First-principles data

r2SCAN run on CsCl-type ZnLa(2 1 1) surface (Pm-3m, cubic) finished: surface formation energy = 0.9 J/m²
r2SCAN run on AlV3(1 0 0) surface (Pm-3m, cubic) finished: surface formation energy = 2.3 J/m²
r2SCAN run on InLa3B(1 0 0) surface (Pm-3m, cubic) finished: surface formation energy = 0.7 J/m²
r2SCAN run on L12 ZrIr3 (Pm-3m), (111) surface finished: surface formation energy = 2.6 J/m²
r2SCAN run on Ca2TiO4 (P21/c), (010) surface finished: surface formation energy = 0.9 J/m²
r2SCAN run on AlAg3(2 2 1) surface (Pm-3m, cubic) finished: surface formation energy = 1.1 J/m²
r2SCAN run on Ni2LaB2C(1 1 2) surface (I4/mmm, tetragonal), non-spin-polarized finished: surface formation energy = 1.3 J/m²
r2SCAN run on Sc2OsCu (Fm-3m), (111) surface finished: surface formation energy = 1.7 J/m²
r2SCAN run on cubic Laves phase V2Hf(3 1 1) surface finished: surface formation energy = 2.0 J/m²
r2SCAN run on AuNbTa2(0 1 1) surface (Ama2, orthorhombic) finished: surface formation energy = 2.4 J/m²
r2SCAN run on AlMgSc(0 0 1) surface (Cmmm, orthorhombic) finished: surface formation energy = 1.3 J/m²
r2SCAN run on AlMgLa(1 2 1) surface (Imma, orthorhombic) finished: surface formation energy = 1.0 J/m²
r2SCAN run on beta-MoB(1 3 0) surface finished: surface formation energy = 2.8 J/m²